Calculated properties

The band of the bend of GeH bonded to Ge and Si (the lower in wavenumber of 2 such; one mode per cell) at the reacting site after the step GeH3* → GeH* + H2(g) (at the two atoms of one dimer (Ge-GeH3 and Ge-H)) on otherwise H-covered Si(001)-2×1 (2.4 nm² cell) was studied in PBEsol (remark: not checked against measurements; the product may have lower forms), where its IIR per cell (E ⊥ surface) equals 0.3 km/mol.
Within PBEsol, the band of the umbrella of CH3 bonded to N (mixed with the antisymmetric deformation of CH3 bonded to N; 6 modes per cell) at the reacting site after the step N-H* + Hf(NMe2)4 → N-Hf(NMe2)3* + HNMe2 on (10-10) face of AlN whose topmost Al atoms each carry one NH2 and whose topmost N atoms each carry one H (0.9 nm² per periodic cell) (remark: not checked against measurements; the product may have lower forms; rough, from few k-points) is found to have an IIR per cell (in-plane, x + y) of 8.6 km/mol.